When tetragonal Cs2Cu2F7Rb (space group I4/mmm) is calculated with r²SCAN+U, the per-atom electron population of the occupied F(2p) states is 5.8 and the mean energy of the filled fluorine 2p states measured from the valence band edge is -2.87 eV.

When Tl3Cd2UTe6 (space group C2/m) is calculated with r²SCAN+rVV10, the per-atom electron population of the occupied U(5f) states is 2.9, the mean energy of the filled uranium 5f states measured from the valence band edge is -0.77 eV, the per-atom electron population of the occupied Te(5s) states is 1.8, the mean energy of the filled tellurium 5s states measured from the valence band edge is -10.57 eV, the per-atom electron population of the occupied Te(5p) states is 4.5 and the mean energy of the filled tellurium 5p states measured from the valence band edge is -1.93 eV.

We ran DFT (r2SCAN) on CuAg2In4 (space group C2/m) and found that its per-atom electron population of the occupied Cu(3d) states is 9.7, its centre of gravity of the occupied Cu 3d states with respect to the Fermi energy is -3.41 eV, its per-atom electron population of the occupied Ag(4d) states is 9.8, its centre of gravity of the occupied Ag 4d states with respect to the Fermi energy is -5.41 eV, its per-atom electron population of the occupied In(5s) states is 1.3 and its centre of gravity of the occupied In 5s states with respect to the Fermi energy is -5.29 eV.

When GaSn2 (space group R-3m) is calculated with DFT (r2SCAN), the per-atom electron population of the occupied Sn(5p) states is 2.4 and the centre of gravity of the occupied Sn 5p states with respect to the Fermi energy is -3.25 eV.

When tetragonal Au3Ba2InSb4 (space group P-4m2) is calculated with r²SCAN+rVV10, the per-atom electron population of the occupied In(5p) states is 2.1, the per-atom electron population of the occupied Sb(5s) states is 1.7, the centre of gravity of the occupied Sb 5s states with respect to the Fermi energy is -9.61 eV, the per-atom electron population of the occupied Sb(5p) states is 3.9 and the centre of gravity of the occupied Sb 5p states with respect to the Fermi energy is -3.32 eV.

We ran DFT (r2SCAN) on tetragonal MoTiVZn (space group P4mm) and found that its per-atom electron population of the occupied Zn(3d) states is 9.9 and its centre of gravity of the occupied Zn 3d states with respect to the Fermi energy is -7.20 eV.

When monoclinic BiS4Y5 (space group C2/m) is calculated with DFT (r2SCAN), the per-atom electron population of the occupied Y(4d) states is 2.1, the per-atom electron population of the occupied Bi(6s) states is 1.5, the centre of gravity of the occupied Bi 6s states with respect to the Fermi energy is -11.60 eV, the per-atom electron population of the occupied Bi(6p) states is 3.8, the centre of gravity of the occupied Bi 6p states with respect to the Fermi energy is -2.85 eV and the per-atom electron population of the occupied S(3p) states is 4.7.

When Tl2Ca(SeO3)2 (space group C2/m) is calculated with r²SCAN+rVV10, the per-atom electron population of the occupied O(2p) states is 4.9 and the mean energy of the filled oxygen 2p states measured from the valence band edge is -2.65 eV.

We ran DFT (r2SCAN) on cubic GaPd (space group P2_13) and found that its per-atom electron population of the occupied Pd(4d) states is 9.3, its centre of gravity of the occupied Pd 4d states with respect to the Fermi energy is -3.48 eV, its per-atom electron population of the occupied Ga(4s) states is 1.1, its centre of gravity of the occupied Ga 4s states with respect to the Fermi energy is -6.78 eV, its per-atom electron population of the occupied Ga(4p) states is 2.1 and its centre of gravity of the occupied Ga 4p states with respect to the Fermi energy is -3.91 eV.

When rhombohedral Cr4F12Na3 (space group R-3) is calculated with r²SCAN+U, the per-atom electron population of the occupied Cr(3d) states is 4.2, the mean energy of the filled chromium 3d states measured from the valence band edge is -2.69 eV, the per-atom electron population of the occupied F(2p) states is 5.7 and the mean energy of the filled fluorine 2p states measured from the valence band edge is -6.54 eV.

When monoclinic BaFIO3 (space group P2_1/c) is calculated with r²SCAN+rVV10, the per-atom electron population of the occupied F(2p) states is 5.8 and the mean energy of the filled fluorine 2p states measured from the valence band edge is -1.97 eV.

When Sr2CuAl2 (space group Immm) is calculated with DFT (r2SCAN), the per-atom electron population of the occupied Cu(3d) states is 9.8, the centre of gravity of the occupied Cu 3d states with respect to the Fermi energy is -3.00 eV, the per-atom electron population of the occupied Al(3p) states is 2.9 and the centre of gravity of the occupied Al 3p states with respect to the Fermi energy is -1.99 eV.